Simulation summary

Crystal, Space group, Method, Remark, ΔH_mix relative to Ba2ZrTiO6 (Fm-3m) and Sr2ZrTiO6 (Fm-3m) [meV/atom]
TiZrSrBaO6, #216, DFT-PBE, doubtful: it includes the strain energy of another functional's geometry, 3.820